At the r2SCAN+rVV10 level, the reaction Ru(chd)(CO)2* + H2 → Ru(chd)(CO)(H2)* + CO on methylated amorphous SiO2 (a model of SiOCH), with 2.8 Si-CH3 and 1.4 OH per nm², carrying the product of Ru(chd)(CO)3 → Ru(chd)(CO)2* + CO (cell footprint 1.45 nm²) (remark: not checked against measurements; an approximate top, which may be no true saddle; an unconfirmed saddle; one patch of a glass that a learned potential made; the slab may have a lower form) shows a ΔE‡ (from the adsorbed state) of 1.41 eV and a ΔE_TS (vs. separated reactants) of 1.33 eV.
According to RPBE//r2SCAN+rVV10, the reaction GeH3* → GeH2* + H* (decomposition of an adsorbed fragment; the group's H moves to a surface Si atom that is three or more bonds from its site, and its Ge atom bonds to a surface Si atom that is bonded to its site) at the two atoms of one dimer (Si-GeH3 and Si-H) on otherwise clean Si(001)-2×1, strained by −1.5% in its plane (2.29 nm² cell) (remark: r2SCAN+rVV10 missed its lab check on barriers; a bare dimer is flat rather than buckled in some state; a lower path may exist; its electronic state is in doubt; other bonds change too; the path was followed in a higher electronic state) has an activation energy barrier (E_a) of 0.89 eV, a barrier for the reverse reaction of 0.54 eV and an E_a,overall (largest energy increase from any state to a later one) of 0.89 eV.